First-principles data

Q: What does Boltzmann equation in r2SCAN+U, with Er's mass set to 45 give for ErCrTeO₆ (P3̄1c, no. 163) (temperature: 300, mass of: Er, mass: 45.0) (remark: without scattering by spins)?
A: The lattice thermal conductivity along b at 300 K by the Boltzmann equation in r2SCAN+U, with one element's mass changed is 16.07 W/(m K) and the lattice thermal conductivity along c at 300 K by the Boltzmann equation in r2SCAN+U, with one element's mass changed is 10.34 W/(m K).

Task: estimate the Boltzmann equation in r2SCAN+U, with Te's mass set to 53 result for NiTiTeO₆ (P4₂nm, no. 102) (temperature: 300, mass of: Te, mass: 53.0) (remark: without scattering by spins).
Answer: lattice thermal conductivity along b at 300 K by the Boltzmann equation in r2SCAN+U, with one element's mass changed 17.22 W/(m K) and lattice thermal conductivity along c at 300 K by the Boltzmann equation in r2SCAN+U, with one element's mass changed 18.61 W/(m K)

Q: What does Boltzmann equation in r2SCAN+U, with V's mass set to 300 give for VB₂O₄ (C2/c, no. 15) (temperature: 300, mass of: V, mass: 300.0) (remark: without scattering by spins)?
A: The lattice thermal conductivity along b at 300 K by the Boltzmann equation in r2SCAN+U, with one element's mass changed is 37.52 W/(m K) and the lattice thermal conductivity along c at 300 K by the Boltzmann equation in r2SCAN+U, with one element's mass changed is 46.75 W/(m K).

Q: What does Boltzmann equation in r2SCAN+U, with Mg's mass set to 184 give for magnesium nickel oxide (MgNi₄O₈) (R3̄m, no. 166) (temperature: 300, mass of: Mg, mass: 184.0) (remark: without scattering by spins)?
A: The lattice thermal conductivity along b at 300 K by the Boltzmann equation in r2SCAN+U, with one element's mass changed is 25.25 W/(m K) and the lattice thermal conductivity along c at 300 K by the Boltzmann equation in r2SCAN+U, with one element's mass changed is 8.11 W/(m K).

Task: estimate the Boltzmann equation in r2SCAN+U, with Mg's mass set to 40.1 result for magnesium vanadium oxide (Mg₄VO₅) (R3̄m, no. 166) (temperature: 300, mass of: Mg, mass: 40.1) (remark: without scattering by spins).
Answer: lattice thermal conductivity along b at 300 K by the Boltzmann equation in r2SCAN+U, with one element's mass changed 23.61 W/(m K) and lattice thermal conductivity along c at 300 K by the Boltzmann equation in r2SCAN+U, with one element's mass changed 21.34 W/(m K)

Q: What does Boltzmann equation in r2SCAN+U, with Ge's mass set to 28.1 give for Ni2GeO4 (Fd-3m) (temperature: 300, mass of: Ge, mass: 28.1) (remark: without scattering by spins)?
A: The lattice thermal conductivity along b at 300 K by the Boltzmann equation in r2SCAN+U, with one element's mass changed is 33.81 W/(m K) and the lattice thermal conductivity along c at 300 K by the Boltzmann equation in r2SCAN+U, with one element's mass changed is 33.81 W/(m K).

Q: What does Boltzmann equation in r2SCAN+U, with Ca's mass set to 137 give for calcium vanadium oxide (CaVO₂) (R3̄m, no. 166) (temperature: 300, mass of: Ca, mass: 137.0) (remark: without scattering by spins)?
A: The lattice thermal conductivity along b at 300 K by the Boltzmann equation in r2SCAN+U, with one element's mass changed is 19.90 W/(m K) and the lattice thermal conductivity along c at 300 K by the Boltzmann equation in r2SCAN+U, with one element's mass changed is 16.13 W/(m K).

Q: What does Boltzmann equation in r2SCAN+U, with Sr's mass set to 40.1 give for SrCu3O4 (Pm-3n) (temperature: 300, mass of: Sr, mass: 40.1) (remark: without scattering by spins)?
A: The lattice thermal conductivity along b at 300 K by the Boltzmann equation in r2SCAN+U, with one element's mass changed is 12.41 W/(m K) and the lattice thermal conductivity along c at 300 K by the Boltzmann equation in r2SCAN+U, with one element's mass changed is 12.41 W/(m K).

Q: What does Boltzmann equation in r2SCAN+U, with In's mass set to 27 give for bismuth manganese indium oxide (BiMnInO₅) (Pbam, no. 55) (temperature: 300, mass of: In, mass: 27.0) (remark: without scattering by spins)?
A: The lattice thermal conductivity along b at 300 K by the Boltzmann equation in r2SCAN+U, with one element's mass changed is 3.12 W/(m K) and the lattice thermal conductivity along c at 300 K by the Boltzmann equation in r2SCAN+U, with one element's mass changed is 5.33 W/(m K).

Q: What does Boltzmann equation in r2SCAN+U, with Mg's mass set to 200 give for magnesium cobalt manganese oxide (MgCo₂Mn₂O₈) (Imm2, no. 44) (temperature: 300, mass of: Mg, mass: 200.0) (remark: without scattering by spins)?
A: The lattice thermal conductivity along b at 300 K by the Boltzmann equation in r2SCAN+U, with one element's mass changed is 25.29 W/(m K) and the lattice thermal conductivity along c at 300 K by the Boltzmann equation in r2SCAN+U, with one element's mass changed is 20.17 W/(m K).

Task: estimate the Boltzmann equation in r2SCAN+U, with Li's mass set to 9.4 result for LiCr(CO₃)₂ (R3̄, no. 148) (temperature: 300, grain: 20, mass of: Li, mass: 9.4) (remark: without scattering by spins).
Answer: lattice thermal conductivity along b at 300 K by the Boltzmann equation in r2SCAN+U, with one element's mass changed 11.70 W/(m K), lattice thermal conductivity along c at 300 K by the Boltzmann equation in r2SCAN+U, with one element's mass changed 3.95 W/(m K) and mean lattice thermal conductivity in grains of 20 nm at 300 K by the Boltzmann equation in r2SCAN+U, with one element's mass changed 4.50 W/(m K)

Task: estimate the Boltzmann equation in r2SCAN+U, with Sb's mass set to 180.9 result for FeTiSbO₆ (P4₂nm, no. 102) (temperature: 300, mass of: Sb, mass: 180.9) (remark: without scattering by spins).
Answer: lattice thermal conductivity along b at 300 K by the Boltzmann equation in r2SCAN+U, with one element's mass changed 12.43 W/(m K) and lattice thermal conductivity along c at 300 K by the Boltzmann equation in r2SCAN+U, with one element's mass changed 13.30 W/(m K)

Q: What does Boltzmann equation in r2SCAN+U, with Te's mass set to 52 give for inverse trirutile Cr₂TeO₆ (temperature: 300, mass of: Te, mass: 52.0) (remark: without scattering by spins)?
A: The lattice thermal conductivity along b at 300 K by the Boltzmann equation in r2SCAN+U, with one element's mass changed is 44.23 W/(m K) and the lattice thermal conductivity along c at 300 K by the Boltzmann equation in r2SCAN+U, with one element's mass changed is 64.24 W/(m K).

Task: estimate the Boltzmann equation in r2SCAN+U, with Mo's mass set to 183.8 result for WMoO4 (Cmmm) (temperature: 300, mass of: Mo, mass: 183.8) (remark: without scattering by spins).
Answer: lattice thermal conductivity along b at 300 K by the Boltzmann equation in r2SCAN+U, with one element's mass changed 29.43 W/(m K) and lattice thermal conductivity along c at 300 K by the Boltzmann equation in r2SCAN+U, with one element's mass changed 65.59 W/(m K)

Q: What does Boltzmann equation in r2SCAN+U, with Ca's mass set to 157.2 give for calcium copper oxide (CaCu₆O₈) (Fm3̄m, no. 225) (temperature: 300, mass of: Ca, mass: 157.2) (remark: without scattering by electrons or spins; metallic, and in good metals electrons carry most of the heat; the lattice part leaves out scattering by electrons, so may be too high)?
A: The lattice thermal conductivity along b at 300 K by the Boltzmann equation in r2SCAN+U, with one element's mass changed is 18.46 W/(m K) and the lattice thermal conductivity along c at 300 K by the Boltzmann equation in r2SCAN+U, with one element's mass changed is 18.46 W/(m K).